First-principles data

With r²SCAN, we obtain for a vanadium substitutional on Pb in orthorhombic perovskite O₃PbZr [Pbam, orthorhombic] (at the 4h position with 8 O nearest neighbours, average bond length 2.73 Å) a shortest V–O bond length, q = 0 of 2.08 angstrom, a V off-site displacement, q = 0 of 0.61 angstrom, a shortest V–O bond length, q = -2 of 2.06 angstrom and a V off-site displacement, q = -2 of 1.34 angstrom.